DFT results

When SnCdSe2 in P-6m2 (on the lattice of SnHgSe2) is calculated with rev-vdW-DF2, the avg. NN distance r_NN is 2.693 Å and the average distance from the Cd site to its 3 nearest neighbors is 2.560 Å. When Cu3Zn2 in R-3m (on the lattice of Ag3Zn2) is calculated with GGA-PBE, the avg. NN distance r_NN is 2.640 Å and the average distance from the Cu site to its 12 nearest neighbors is 2.772 Å. We ran GGA-PBEsol on Ni3SO6 in R3 (on the lattice of Ni3SeO6) and found that its avg. NN distance r_NN is 1.805 Å and its average distance from the S site to its 6 nearest neighbors is 1.744 Å. When ZrVS4 in P-6m2 (+1% biaxial strain in the (0001) plane, other dimensions held) is calculated with PBE+D3(BJ), the avg. NN distance r_NN is 2.477 Å, the distance from zirconium to the closest atom in its first coordination shell is 2.536 Å and the longest center-to-vertex distance in the Zr coordination polyhedron is 2.536 Å. We ran GGA-PBEsol on Ca2Ni6P5 in I4/mmm (+3% uniaxial strain along [001], other dimensions held) and found that its avg. NN distance r_NN is 2.369 Å, its distance from calcium to the closest atom in its first coordination shell is 2.947 Å and its longest center-to-vertex distance in the Ca coordination polyhedron is 3.073 Å. When HfZr2Ni3Al3 in Amm2 (+4.5% biaxial strain in the (001) plane, other dimensions held) is calculated with GGA-PBE, the avg. NN distance r_NN is 2.634 Å, the distance from hafnium to the closest atom in its first coordination shell is 2.801 Å and the longest center-to-vertex distance in the Hf coordination polyhedron is 3.099 Å. We ran GGA-PBEsol on Nb6AsP5 in Imm2 (+2.4% uniaxial strain along [010], other dimensions held) and found that its avg. NN distance r_NN is 2.535 Å, its distance from niobium to the closest atom in its first coordination shell is 2.503 Å and its longest center-to-vertex distance in the Nb coordination polyhedron is 2.607 Å. We ran GGA-PBE on Sr4Sn3 in I-43d (on the lattice of Sr4Bi3) and found that its avg. NN distance r_NN is 3.435 Å and its average distance from the Sn site to its 8 nearest neighbors is 3.540 Å. We ran GGA-PBE on a 2D sheet of ZrTiP2Cl2 (+2% biaxial strain in its plane) and found that its avg. NN distance r_NN is 2.540 Å, its separation of the outermost nuclei along the surface normal is 5.357 Å, its distance from titanium to the closest atom in its first coordination shell is 2.486 Å and its longest center-to-vertex distance in the Ti coordination polyhedron is 2.579 Å. When IrCoSi2 in Pmn2_1 (on the lattice of IrPtSi2) is calculated with r²SCAN, the avg. NN distance r_NN is 2.392 Å and the average distance from the Co site to its 10 nearest neighbors is 2.663 Å. We ran GGA-PBEsol on Pb3ZrSn2O9 in P4mm (on the lattice of Pb3ZrTi2O9) and found that its avg. NN distance r_NN is 2.099 Å. When GaAl2Sb3 in Imm2 (+2% uniaxial strain along [010], other dimensions held) is calculated with GGA-PBE, the avg. NN distance r_NN is 2.706 Å, the distance from gallium to the closest atom in its first coordination shell is 2.704 Å and the longest center-to-vertex distance in the Ga coordination polyhedron is 2.720 Å.